First-principles data

compound & symmetry & system & functional & remark & result & measured \\
\hline
Cd2InGaGe2N6 & I-42d & - & DFT-r2SCAN & - & net spin moment 0.0 μ_B/atom & - \\
MoC & P2$_{1}$3 & - & DFT-r2SCAN & - & net spin moment 0.0 μ_B/atom & - \\
Mg$_{7}$MnO$_{8}$ & Fm-3m & - & r²SCAN+U & - & formation energy from the elements -2.9 eV per atom & - \\
TiMo$_{2}$In$_{2}$C$_{2}$ & P6$_{3}$/mmc & - & DFT-r2SCAN & - & formation energy from the elements -0.4 eV per atom & - \\
FrRbS & P-62m & - & G0W0@r²SCAN, before the exciton & - & theoretical G₀W₀ quasiparticle gap (excitonic effects neglected) 3.25 eV & - \\
KB4CN3 & Cmcm & - & DFT-r2SCAN & - & crystallographic density D$_{x}$ 1.86 g/cm³; signed distance to the hull of all other phases (positive above) 10 meV/atom; crystal binding energy relative to isolated atoms 6.30 eV per atom & - \\
α-SrSiO3 & C2/c & interstitial H & the study of a defect (r²SCAN, against HSE06's band edges) & - & energy of formation of the defect with the Fermi energy at the gap centre, in the growth limit that favours it 1.12 eV & - \\
Ti$_{4}$O$_{5}$ & I4/m & - & r²SCAN+U & - & shear modulus 100 GPa; elastic modulus (E) 253 GPa & - \\
Al$_{4}$SiAs$_{2}$Te & I-4 & - & DFT-r2SCAN & - & bulk modulus B$_{0}$ 67 GPa & - \\
NbMoC & P3m1 & (01-13) face & DFT-r2SCAN & - & surface energy σ 2.8 J/m2 & - \\
Ca$_{3}$Hf$_{5}$C$_{5}$O$_{3}$ & P4/mmm & - & DFT-r2SCAN & - & net spin moment 0.0 μ_B/atom & - \\
Tl$_{2}$TiF$_{6}$ & P-3m1 & - & r²SCAN+U+rVV10 & - & formation energy from the elements -3.0 eV per atom & - \\
RbGa$_{3}$O$_{5}$ & Pna2$_{1}$ & - & DFT-r2SCAN & - & net spin moment 0.0 μ_B/atom & - \\
ThHfTa2N6 & Pmc21 & (211) surface & DFT-r2SCAN & - & surface energy σ 1.6 J/m2 & - \\
Ac$_{6}$GeTe$_{5}$ & P-3m1 & - & rev-vdW-DF2 & - & crystallographic density D$_{x}$ 7.84 g/cm³; signed distance to the hull of all other phases (positive above) 30 meV/atom; total DOS at the Fermi energy 0.42 per eV per atom & - \\
BaSe$_{3}$S$_{4}$ & P3 & - & r²SCAN+rVV10 & - & signed distance to the hull of all other phases (positive above) 81 meV/atom & - \\
Rb$_{4}$NaVWO$_{4}$F$_{8}$ & Pmm2 & nonmagnetic calculation & r²SCAN+rVV10 & - & formation energy from the elements -2.9 eV per atom & - \\
Zr$_{2}$ON$_{2}$ & Pnma & - & DFT-PBEsol & - & bulk modulus B$_{0}$ 243 GPa & - \\
Hf$_{3}$Si$_{2}$N$_{6}$ & R-3m & (0001) face & DFT-r2SCAN & on (0001) & E$_{a}$(H$_{2}$O(g) dissociative adsorption, r2SCAN) 0.00 eV & - \\
Mo$_{2}$PtN & P6$_{3}$/mmc & (10-10) face & DFT-r2SCAN & - & surface energy σ 2.1 J/m2 & - \\
Ag$_{4}$SF$_{2}$ & P2$_{1}$/c & (10-2) face & DFT-r2SCAN & - & r²SCAN adsorption energy E$_{ads}$ of molecularly adsorbed H$_{2}$ -0.09 eV & - \\
Sn(SO$_{4}$)$_{2}$ & P2$_{1}$/c & carriers: electrons & DFT-HSE06 & - & minimum eigenvalue of the electron effective mass tensor at the HSE06 level 0.38 mₑ; largest principal electron effective mass (HSE06) 0.51 mₑ; assured DOS mass m$_{d}$* for electrons from HSE06 0.44 mₑ; electron complexity factor (HSE06) 1; assured electron Fermi-surface complexity factor N$_{v}$*K* at the HSE06 level 1; minimum vertical separation between the two lowest conduction bands near the CBM (HSE06) 2.49 eV & - \\
CsK$_{2}$VSe$_{4}$ & Pnma & - & r²SCAN+rVV10 & - & net spin moment 0.0 μ_B/atom & - \\
Ta3V2BeSi3 & P63/mcm & - & DFT-r2SCAN & - & formation energy from the elements -0.6 eV per atom & - \\
MgGeTa$_{2}$Mo$_{2}$O$_{12}$ & Cmmm & - & r²SCAN+rVV10 & - & highest magnetic moment on any atom 0.54 μB; magnetisation μ$_{0M}$ 0.00 T; E(lowest non-FM order) − E(FM) -55 meV per magnetic atom & - \\
Ba$_{4}$Fe$_{3}$Cr(SO$_{4}$)$_{8}$ & P1 & - & r²SCAN+U & the magnetic order is undecided & highest magnetic moment on any atom 3.47 μB; magnetisation μ$_{0M}$ 0.14 T; E(lowest non-FM order) − E(FM) -1 meV per magnetic atom & - \\
ZrMnAl & Imma & (110) surface & DFT-r2SCAN & - & surface energy σ 1.9 J/m2 & - \\
LiZnGa$_{3}$As$_{4}$ & P-42m & - & HSEsol & - & formation energy from the elements -0.5 eV per atom & - \\
Zr$_{3}$Al$_{2}$ & P4$_{2}$/mnm & - & DFT-r2SCAN & - & theoretical E$_{g}$ 0.0 eV & band gap 0 eV (metallic, no gap) \\
AuSnF$_{9}$ & P-3 & - & r²SCAN+rVV10 & - & crystallographic density D$_{x}$ 5.81 g/cm³; signed distance to the hull of all other phases (positive above) 42 meV/atom; crystal binding energy relative to isolated atoms 3.09 eV per atom & - \\
Rb$_{2}$Nb$_{5}$O$_{8}$ & P4/mmm & (001) face & DFT-r2SCAN & - & surface energy σ 0.5 J/m2 & - \\
KZr$_{2}$SbTe$_{2}$ & P-3m1 & - & r²SCAN+rVV10 & - & crystallographic density D$_{x}$ 5.71 g/cm³; signed distance to the hull of all other phases (positive above) 25 meV/atom; crystal binding energy relative to isolated atoms 4.49 eV per atom; total DOS at the Fermi energy 0.34 per eV per atom & - \\